PBE run on Hf2VMo3 [R-3m] finished: calculated energy gap = 0.00 eV
r2SCAN run on tetragonal KNa2Mn3As3 [P4/nmm] finished: volume = 21.9 Å3/atom
r2SCAN run on rhombohedral KPtF6 [R-3] finished: enthalpy of formation = -1.93 eV per atom
r2SCAN run on tetragonal CuPt5O8 [P-4m2] (remark: the magnetic order is undecided) finished: total magnetic moment per atom = 0.06 Bohr magnetons per atom
r2SCAN run on tetragonal Sc2Hf2ZrPt5 [P4/mmm] finished: total magnetic moment per atom = 0.00 Bohr magnetons per atom
an optimally tuned hybrid (PBE-based) run on orthorhombic Na2Te2O7 [Imma] finished: tuned short-range Hartree–Fock exchange fraction = 28.3 %, mean-square spread of the Wannier orbital chosen for optimal tuning = 0.90 Å²
r2SCAN run on hexagonal Ba2Ca3Sb3As [P63/mcm] finished: calculated energy gap = 0.00 eV
r2SCAN run on trigonal Li2TiN2 [P-3m1] finished: elastic shear modulus = 126.9 GPa, Young modulus = 290 GPa
r2SCAN+U run on orthorhombic NaTiF3 [Fddd] finished: ρ = 3.00 g/cm^3, signed distance to the hull of all other phases (positive above) = 91 meV atom⁻¹
r2SCAN run on orthorhombic V3AsN [Cmcm], no spin finished: elastic shear modulus = 84 GPa, Young modulus = 222 GPa
r2SCAN+rVV10 run on PbO [Pmn21] finished: enthalpy of formation = -1.24 eV per atom [experiment: PbO (phase not stated): formation enthalpy -217.32 kJ/mol (298.15 K)]
PBEsol+DMFT at 600 K run on rhombohedral ScCr(BO3)2 [R-3], double counting: following, kelvin: 600 finished: spectral weight on magnetic ions normalised to the total at the poorer edge of the DMFT energy gap, assigned 0 if there is no gap or a broad band sets it = 73 %, DMFT lasting moment m averaged over the Cr sites = 3.0 Bohr magnetons